Computed values

r2SCAN gives InGaSb2 (R3m) a mean atomic volume of 32.0 A^3/atom.
BLYP gives In4GaAl3As8 (P-4m2) a mean atomic volume of 27.9 A^3/atom.
PBEsol gives AlCd2CuSe4 (#121) a directional harmonic mean hole mass ⟨1/m_h*⟩⁻¹ of 0.405 m_e, a Hill-averaged shear modulus G_H of 20.58 GPa, a Hill-averaged Young's modulus of 55.49 GPa, a C11 of 76.91 GPa and a C12 of 51.24 GPa.
PET-OMat-S (machine-learned potential) predicts that BaMg2AgZn (I4mm) has a bulk modulus K of 34 GPa.